Calculated properties

At the optB88-vdW//rev-vdW-DF2 level, OH adsorbed on the Mo(321) surface precovered with 1.2 × 10^14 C₆H₆/cm² (supercell area of 1.67 nm²) (remark: the same calculation in rev-vdW-DF2 missed its lab check on clean surfaces; the clean surface's cell may differ in width) shows a ΔE_ads relative to the clean surface (positive = weaker adsorption) of 0.06 eV.
According to PBEsol ΔSCF on r²SCAN+rVV10 geometries, a C atom (in C8H22N2Si; bonded to 3 C and N; C-C 1.52 to 1.53 Å, C-N 1.54 Å) of reacted SiH2(NHtBu)2 (turned into C8H23N2Si (with H from the slab, on Ru)) on Ru(0001) with 1 ML of H in fcc sites (coverage 0.63 × 10¹⁴ cm⁻²) (remark: not checked against measurements; other products may be lower; the hole is probably overscreened in this small cell; a charge-transfer final state, so the main line may lie higher) has a core-level C 1s binding-energy shift (relative to C bonded to N and 3 C in gaseous SiH2(NHtBu)2, after adding the adsorbate-free surface's work function) of 0.78 eV.
At the RPBE//r²SCAN+rVV10 level, the ligand transfer F* + SiCl4 → Cl* + SiFCl3, which hands Cl to a top In atom (originally bonded to 6 F; already with 2 Cl in place of as many F) on InF3(01-12) (1.17 nm² cell) (remark: r2SCAN+rVV10 missed its lab check on barriers; a higher saddle may lie on the way; other bonds change too; the saddle covers only a later part of the step; the saddle covers only part of the step) shows a transition-state energy relative to the adsorbed products of 2.18 eV.
According to DD-PBE0 on r²SCAN+rVV10 geometries, a NaCl-type MgO–BeO superlattice with (111) orientation (4 + 2 cation planes per period, cell relaxed to zero stress, P21/m) (remark: not checked against measurements) has a theoretical E_gap of 8.42 eV.
At the G0W0@r²SCAN + r²SCAN relaxation energies level, Gd on Be's site in wurtzite BeO (P63mc) (remark: the host's gap may be too narrow; not converged with the cell's size; not checked against measurements; 4f levels left out) shows a (0/-1) defect level above the top of the valence band of 9.10 eV and a (-1/-2) defect level above the top of the valence band of 9.40 eV.
At the r²SCAN+rVV10 level, the reaction Hf(NMe2)4 → Hf(NMe2)3* + NMe2* (dissociative adsorption) on rutile-SnO₂(110), adsorbate-free (1.29 nm² supercell) (remark: other bonds change too; sensitive to the slab's thickness) shows a zero-point energy correction to the reaction energy from the separated reactants to the product of -0.01 eV.
At the RPBE//rev-vdW-DF2 level, the reaction Si3H8* → SiH3SiH2SiH2* + H* on Si-terminated tetragonal MoSi2(112) precovered with 3.6 (Cp) per nm² (supercell area of 1.65 nm²) (remark: not checked against measurements; the layer rearranges into a higher form than its reference, and a lower one may exist; the search may have missed a lower arrangement of the layer) shows a ΔE_rxn (species adsorbed separately) of 0.59 eV.
According to RPBE-D3//r²SCAN+rVV10, CO₂ on OH/H-terminated Ge(100)-(2×1), one of each per dimer, with the OH groups all on one side of the dimer row (adsorbed as the whole molecule, 0.78 per square nanometre) (remark: not checked against measurements) has an E_slab+ads − E_slab − E_ads,free of -0.25 eV.
According to PBEsol on rescaled r²SCAN geometries, the Si_Ir–O_Ir pair (with O off-center) in iridium (Fm-3m, #225) (108-atom host supercell) (remark: the same calculation in r2SCAN missed its lab check on indium's pairs in Cu and Ag; may include binding to the vacancy beside O; the interaction reaches far, so further shells and periodic images may matter) has a binding energy of the lowest-energy configuration found (positive = attractive) of 1.234 eV.
According to r²SCAN ΔSCF on r²SCAN+rVV10 geometries, a Ru atom (in HO4Ru; bonded to H and 4 O, and to 2 Si of the surface) of reacted RuO4 (split into HO3Ru (with H from the slab, on Si) and O (on Si)) on fully H-covered Si(110) (one terminal H per top Si) (coverage 0.80 × 10¹⁴ cm⁻²) (remark: its lab check passed, but had no case like this; its calibration, in a metal, may not carry over; other products may be lower; less sure for a transition metal in a compound) has a BE(Ru 3d5/2) relative to E_vac of the surface prior to adsorption (single-line experimental calibration) of 285.40 eV.
At the LDA level, O-deficient orthorhombic Pca2_1 ZrO₂ with uncompensated vacancies on 1.56% of the O sites ((001)-oriented film under 0% in-plane biaxial strain, Zr₃₂O₆₃ cell, homogeneous switching through the tetragonal structure) (remark: not checked against measurements) shows a ferroelectric switching barrier of 42.0 meV per formula unit, an energy of the switched state referenced to the as-built state, dopants staying on the same sites of 0.2 meV per formula unit and a ferroelectric polarization Ps along c, half of the total reversal 2P_s of 57.6 μC cm⁻².
At the HSE06 level, a platinum atom occupying a silicon lattice site (Pt(Si)) in zinc-blende Si₀.₅Ge₀.₅ (an ordered alloy, charge +1, spin 1/2, about C3v symmetry, nucleus: Ge with 4 Si at 2.40 Å, 6.01 Å from the atom with the most spin, mean of 3 alike) (remark: sensitive to the k-mesh; the isotropic part lacks core polarization) shows a germanium-73 hyperfine tensor eigenvalue closest to zero of -5.18 MHz, a germanium-73 hyperfine tensor eigenvalue with the middle absolute value of -5.36 MHz and a largest-magnitude principal value of the ⁷³Ge hyperfine tensor of -10.6 MHz.
At the r2SCAN level, the F-43m CdTe host with copper incorporated at 3.12% of the cadmium lattice positions (4.5×10²⁰ cm⁻³) (periodically arranged neutral impurities, cell dimensions from r2SCAN+rVV10 for the undoped crystal, no spin-orbit interaction) (remark: the same calculation in HSE06 missed its lab check; the mass is rough, as the band is strongly mixed) shows a hole optical effective mass of 0.677 m_0 and a bare plasma energy of 0.959 eV.
At the r²SCAN ΔSCF on r²SCAN+rVV10 geometries level, a C atom (bonded to H and 2 C; one of 3 alike) of intact adsorbed pyridine on α-cristobalite SiO₂(101) surface with 4.9 F atoms per nm² (coverage 0.61 × 10¹⁴ cm⁻²) (remark: not checked against measurements) shows a C 1s core-level shift relative to C bonded to H and 2 C in gas-phase pyridine, averaged over 3 such atoms of 0.89 eV, an initial-state part of the C 1s shift (relative to C bonded to H and 2 C in gaseous pyridine, a mean over 3 such atoms) of 1.56 eV and a final-state (screening) part of the C 1s shift (relative to C bonded to H and 2 C in gaseous pyridine, a mean over 3 such atoms) of -0.67 eV.
According to binary-encounter-Bethe (BEB) theory on G0W0 levels//ωB97X-D3(BJ), gaseous RuCpH(CO) (name: carbonyl(cyclopentadienyl)hydridoruthenium) (remark: not checked against measurements) has an electron-impact TICS at 50 eV of 20.9 Å², an electron-impact TICS at 70 eV of 22.0 Å², an electron-impact TICS at 100 eV of 21.5 Å², an electron-impact TICS at 200 eV of 17.3 Å², an electron-impact TICS at 500 eV of 10.3 Å² and an electron-impact TICS at 1000 eV of 6.25 Å².
According to r²SCAN molecular dynamics, the recoil ejection of O from the surface of uncovered amorphous HfO₂ surface (O recoil perpendicular to and away from the surface, site 1.21 Å below the outermost atom, 3 O–Hf surface bonds, cell area 1.19 nm², 0 K) (remark: not checked against measurements; a weaker kick sends it skimming sideways, and might free it in the end; a learned potential made the glass) has an Eth for recoil ejection of 10.8 eV and a threshold recoil energy normalized to the frozen-atom removal energy of 1.12.
According to HSE06, the yttrium-yttrium pair (Y(Zr)–Y(Zr)) in monoclinic zirconium dioxide (charge -1, spin 1/2, about C1 symmetry, nucleus: O with 1 Zr at 2.12 Å and 2 Y at 2.27 to 2.34 Å, with the most spin) (remark: this charge is never the stable one) has an a_iso(¹⁷O) of -40.3 MHz, a ¹⁷O anisotropic hfi parameter (A∥ − a)/2 of -124 MHz, a CQ(¹⁷O) of -15.5 MHz, an electric field gradient asymmetry parameter of 0.17, a net spin within the atom's Voronoi cell of 0.849 electrons and an atomic s spin population ρs (PAW sphere) of 0.011 electrons.
At the ωB97M-V/C-PCM//B3LYP-D4 level, the rupture of the silicon-silicon bond in SiH(OSiH₃)(SiH₃)-SiH₃ (a molecular model of native oxide on Si) on attack by the HF₂⁻ ion in water (3 extra explicit H2O, [etchant] = 1 M, associative pathway) (remark: this method missed its lab check) shows a ΔG‡ at 25 °C (maximum rise in G from the reactants or any prior minimum) of 69.3 kJ/mol and a log10 of the reaction rate per bond in 1/s from the Eyring equation at 25 °C with 1 M etchant of 0.7.
According to r²SCAN+rVV10, polar orthorhombic (Pca21) HfO2 with Gd on 12.5% of the cation sites and compensating vacancies on 3.12% of the O sites ((111) film at 0% biaxial strain, one quasi-random Hf28Gd4O62 cell, lowest unconstrained path found for polarization reversal in 32 formula units) (remark: not checked against measurements) has a ferroelectric switching barrier of 41.0 meV per formula unit.
At the rev-vdW-DF2 level, Cl adatom on Rh(211) already carrying 3.7 P atoms/nm² (supercell area of 1.07 nm²) (remark: this method missed its lab check on clean surfaces) shows a chemisorption or physisorption energy (negative if bound) of -3.60 eV and a ΔE_ads relative to the clean surface (positive = weaker adsorption) of 0.28 eV.
According to RPBE//r²SCAN+rVV10, the reaction Al(Me2amd)3* → Al vacancy + Al(Me2amd)3(g) (Me2amd = N,N'-dimethylacetamidinate) at a top Al atom (originally bonded to 3 F and 3 O) on fluorinated alpha-Al₂O₃(0001), 10.2 F/nm² (rebuilt surface geometry, in-plane cell area 1.37 nm²) (remark: not checked against measurements; a state may be metastable; the surface has many rebuilt forms, and lower ones may exist) has an etch product desorption energy of 1.13 eV.
According to PBE0-D3(BJ)//ωB97X-D3(BJ), the gas-phase ion-pair formation e⁻ + Co(NH2)(iPr-amd) → Co(iPr-amd)⁺ + NH2⁻ + e⁻ (iPr-amd: N,N'-diisopropylacetamidinato) (remark: not checked against measurements) has an Eth (thermochemical, 0 K) of 8.81 eV.
At the DD-PBE0 on HSE06 geometries level, a vanadium atom occupying a titanium lattice site in antiferrodistortive STO (charge -1, spin 1, about C1 symmetry, nucleus: O with 1 Ti at 1.84 Å, 1 V at 2.03 Å and 2 Sr at 2.67 to 2.69 Å, 2.03 Å from the atom with the most spin) (remark: some of the distortion may be the host's own) shows an a_iso(¹⁷O) of 4.03 MHz, a ¹⁷O anisotropic hfi parameter (A∥ − a)/2 of 0.30 MHz, a CQ(¹⁷O) of -0.89 MHz and a net spin within the atom's Voronoi cell of 0.023 electrons.
According to r²SCAN+rVV10, the band of the bend of OH bonded to Ga (mixed with the bend of OH bonded to Ga and In; bend of OH bonded to two Zn; one mode per cell) at the reacting site after the step O-AlCl2* + H2O → O-AlCl(OH)* + HCl (earlier: AlCl3 monomer binds at O-H and loses Cl as HCl) on amorphous InGaZnO4 with 6.9 OH per nm² (1.2 nm² cell) (remark: such values missed their lab check in r2SCAN+rVV10; one small patch, and a learned potential made the glass; noisy force constants; the product may have lower forms) has a harmonic frequency of 891 cm^-1.
According to r²SCAN on r²SCAN+rVV10 geometries, hexagonal 2H-MoTe₂ (P63/mmc) with Mo sites 2% occupied by Re (2.6×10²⁰ dopants/cm³) (no SOC, bulk layered, periodic neutral dopants at the undoped r2SCAN+rVV10 lattice constants, mm2 site) (remark: not checked against measurements; another form is close in energy, and other methods may prefer it) has a rhenium character of the conduction band edge of 1.9 % and a minority-minus-majority spin splitting of the conduction band minimum (CBM) of -0.004 eV.
According to r2SCAN, silver in an interstitial position (Agᵢ) in PZT 50/50 (R3m, #160) (remark: the spin is unsure; a lower state may be missing; this charge state isn't settled) has a local magnetic moment on the Ag atom in charge state +2, within its PAW sphere of 0.34 μB.
According to r²SCAN+rVV10, Pd_4 on clean NiAl(110) (energetically preferred flat adsorption geometry) has a shortest Pd-Pd bond length in the cluster of 2.77 Å, a distance to the nearest surface Al atom of 2.41 Å, a Bader net charge on the supported cluster (positive = electron-deficient) of -3.30 e, a Σm_Hirshfeld over the cluster atoms (spin only) of 0.0 μB and a binding energy of the cluster to the surface, relative to the free cluster in the same frozen geometry (positive if bound) of 12.21 eV.
According to HSE06 at r²SCAN's lattice, the hafnium-oxygen pair (Hf(Al)–O(N)) in w-aluminum nitride (charge state 0, Cs symmetry) has a mean O–Al distance (defect O to 2 Al neighbours) of 1.791 Å.
At the optB86b-vdW on r²SCAN geometries level, a potassium atom occupying a silicon lattice site (K(Si)) in rhodium silicide (Pnma, #62) (remark: not checked against measurements) shows a K impurity formation energy, referenced to bulk K and bulk Si of 5.25 eV.
At the optB88-vdW//rev-vdW-DF2 level, AlH(CH₃)₂* → Al(CH₃)₂* + H* on the Al-terminated RuAl(100) surface with 1.9 PF₃/nm² preadsorbed (supercell area of 1.07 nm²) (remark: the same calculation in rev-vdW-DF2 missed its lab check on clean surfaces' barriers; it may split as it lands) shows an activation energy from the adsorbed reactant of 0.90 eV.
According to HSE06, Pᵢ diffusion in c-boron arsenide (path: the lowest for long-range travel, charge +1) (remark: a rival form or path lies close; not checked against measurements) has a migration volume (positive if pressure raises the barrier) of -5.1 Å3, a minimum ∂Em/∂ε_biax over orientations, (001) plane, tensile strain positive of 16 meV/%, a highest slope of migration energy vs. tensile biaxial strain in the (001) plane among hop orientations of 113 meV/%, a min. dE_m/dε over orientations (uniaxial stress ∥ [110], tensile ε > 0) of -114 meV/% and a maximum strain derivative of the migration barrier over orientations, uniaxial stress along [110] (tensile strain positive) of 129 meV/%.
According to r2SCAN, niobium diffusion via vacancies in tungsten disilicide (I4/mmm, #139) (substitutional on the W site, paired with V_W) (remark: a structure wasn't relaxed in its final electronic state) has a net atomic charge of Nb from Bader analysis, lowest-energy state of 0.79 e, a magnetic moment of Nb in the lowest-energy state of 0 μB, a relaxation volume in the lowest-energy state of 0.2 Å3, a nearest niobium-silicon separation in the lowest-energy state of 2.61 Å and a nearest niobium-tungsten separation in the lowest-energy state of 3.21 Å.